1. SnGeO4 (P-421m), (001) surface, 6.1 Å film: DFT (PBEsol) mean nearest-neighbor separation 1.828 Å, slab thickness between the outermost nuclei 5.060 Å, separation of the closest pair of atoms 1.786 Å
2. LaCuOSe (100) (P4/nmm), 8.0 Å thick layer: r2SCAN meta-GGA mean nearest-neighbor separation 2.336 Å, slab thickness between the outermost nuclei 6.199 Å, separation of the closest pair of atoms 2.254 Å
3. Ga4AlP5 (I-4), (100) surface, 8.7 Å film: DFT (PBE) mean nearest-neighbor separation 2.383 Å, slab thickness between the outermost nuclei 8.992 Å, separation of the closest pair of atoms 2.278 Å
4. TaWN2 (11-20) (P3m1), 7.6 Å thick layer: DFT (PBEsol) mean nearest-neighbor separation 1.979 Å, slab thickness between the outermost nuclei 6.632 Å, separation of the closest pair of atoms 1.911 Å
5. Ta2S5 (C2/m), sheet, 1 layer thick: PBE+D3(BJ) mean nearest-neighbor separation 2.404 Å, vertical distance between the top and bottom atoms 4.667 Å, length of lattice vector a 3.428 Å, unit-cell edge length b 14.96 Å
6. Ti2ZrCN2 (11-20) (P3m1), 4.6 Å thick layer: DFT (PBEsol) mean nearest-neighbor separation 2.070 Å, slab thickness between the outermost nuclei 3.239 Å, separation of the closest pair of atoms 1.988 Å
7. CoPt2Ni2 (010) (Imm2), 7.2 Å thick layer: DFT (PBEsol) mean nearest-neighbor separation 2.431 Å, slab thickness between the outermost nuclei 5.519 Å, separation of the closest pair of atoms 2.288 Å
8. Sr3P4 (010) (Fdd2), 4.3 Å thick layer: r2SCAN meta-GGA mean nearest-neighbor separation 2.578 Å, slab thickness between the outermost nuclei 2.710 Å, separation of the closest pair of atoms 2.257 Å
9. Pd (Fm-3m), (001) surface, 5.8 Å film: DFT (PBEsol) mean nearest-neighbor separation 2.714 Å, slab thickness between the outermost nuclei 3.804 Å, separation of the closest pair of atoms 2.714 Å
10. GeCSi4 (110) (P-1), 13.8 Å thick layer: DFT (PBEsol) mean nearest-neighbor separation 2.006 Å, slab thickness between the outermost nuclei 13.28 Å, separation of the closest pair of atoms 1.880 Å
11. GaBAsSb (R3m), (11-20) surface, 7.6 Å film: DFT-LDA mean nearest-neighbor separation 2.170 Å, slab thickness between the outermost nuclei 6.542 Å, separation of the closest pair of atoms 1.993 Å
12. CoNiGeSi (010) (Pmc21), 17.5 Å thick layer: DFT (PBEsol) mean nearest-neighbor separation 2.271 Å, slab thickness between the outermost nuclei 16.16 Å, separation of the closest pair of atoms 2.219 Å
13. ordered NiGe0.5Si0.5 (010) (P21/m), 5.1 Å thick layer: DFT (PBEsol) mean nearest-neighbor separation 2.261 Å, slab thickness between the outermost nuclei 3.401 Å, separation of the closest pair of atoms 2.231 Å
14. CaCd2Sb2 (P-3m1), (10-11) surface, 7.1 Å film: DFT (PBEsol) mean nearest-neighbor separation 2.843 Å, slab thickness between the outermost nuclei 7.108 Å, separation of the closest pair of atoms 2.750 Å
15. InAl2P2As (P3m1), (11-20) surface, 6.0 Å film: DFT (PBEsol) mean nearest-neighbor separation 2.394 Å, slab thickness between the outermost nuclei 4.636 Å, separation of the closest pair of atoms 2.332 Å
16. ordered Zr0.5Ti0.5Si (010) (Pmc21), 5.2 Å thick layer: DFT (PBE) mean nearest-neighbor separation 2.525 Å, slab thickness between the outermost nuclei 4.226 Å, separation of the closest pair of atoms 2.402 Å
17. NbC, (001) film, about 9 Å thick, with Cr for the outermost Nb: DFT (PBEsol) mean nearest-neighbor separation 2.041 Å, vertical distance between the top and bottom atoms 6.492 Å, shortest interatomic distance between a substituted site and the remainder of the film 1.923 Å
18. cubic ScN (110), 12.8 Å thick layer: DFT (PBE) mean nearest-neighbor separation 2.151 Å, slab thickness between the outermost nuclei 10.96 Å, separation of the closest pair of atoms 2.105 Å
19. ordered W0.5Mo0.5N (11-20) (P3m1), 4.4 Å thick layer: DFT (PBE) mean nearest-neighbor separation 1.969 Å, slab thickness between the outermost nuclei 3.202 Å, separation of the closest pair of atoms 1.922 Å
20. MoReS2Se2 (Cm), sheet, 1 layer thick: PBE+D3(BJ) mean nearest-neighbor separation 2.431 Å, vertical distance between the top and bottom atoms 3.451 Å, length of lattice vector a 3.149 Å, unit-cell edge length b 5.578 Å
21. body-centered cubic Nb (110), 14.0 Å thick layer: DFT (PBE) mean nearest-neighbor separation 2.799 Å, slab thickness between the outermost nuclei 11.48 Å, separation of the closest pair of atoms 2.775 Å
22. YInN2 (110) (P4/mmm), 11.9 Å thick layer: DFT (PBEsol) mean nearest-neighbor separation 2.326 Å, slab thickness between the outermost nuclei 9.542 Å, separation of the closest pair of atoms 2.279 Å
23. NaAlGe (P4/nmm), (100) surface, 8.3 Å film: r2SCAN meta-GGA mean nearest-neighbor separation 2.716 Å, slab thickness between the outermost nuclei 6.235 Å, separation of the closest pair of atoms 2.462 Å
24. FeCo2 (0001) (P-3m1), 18.5 Å thick layer: DFT (PBE) mean nearest-neighbor separation 2.497 Å, slab thickness between the outermost nuclei 16.46 Å, separation of the closest pair of atoms 2.479 Å